## Si-N bond breaking by H₃PO₄(aq) in a cluster model of polysilazane or H-rich silicon nitride (SiH(NH₂)₂-NHSiH₃), with 3 extra explicit water molecules and 1 M etchant, via an associative route
LC-ωPBE-D3(BJ)/SMD//B3LYP-D4 results
remark: this method missed its lab check; probably overstates the barrier, as another protonated group would leave first; ωB97M-V's Si-N barriers are far below those from measured etch rates
Gibbs energy barrier at 25 °C (largest rise from the reactants or any minimum reached first): 23.7 kJ/mol
log10 of the Eyring rate per bond in s⁻¹ (25 °C, 1 mol/L of etchant): 8.6

## the aqueous cleavage of the Si-O bond of Si(SiH3)3-OH (a cluster model of silicon) by HF, 3 further explicit waters, etchant at 1 mol/L, associative path
ωB97M-V/SMD//B3LYP-D4 results
remark: this method missed its lab check
Gibbs energy barrier at 25 °C (largest rise from the reactants or any minimum reached first): 69.1 kJ/mol
log10 of the Eyring rate per bond in s⁻¹ (25 °C, 1 mol/L of etchant): 0.7
log10 of the second-order Eyring rate constant per bond in L mol⁻¹ s⁻¹ (25 °C, dilute limit): 0.7